Task: estimate the rev-vdW-DF2 result for Ti(HN(CH3)2)(NH2)Cp adsorbed on N/Ti-terminated TiN(100).
Answer: shortest Ti-N distance (adsorbate Ti, surface N) 2.03 Å, shortest Ti(adsorbate)–Ti(surface) bond length 2.95 Å, shortest N-Ti distance (adsorbate N, surface Ti) 2.20 Å, maximum Ti-N bond length within the adsorbate 2.37 Å, intramolecular C–N bond length of the adsorbed species 1.48 Å and maximum Ti-C bond length within the adsorbate 2.42 Å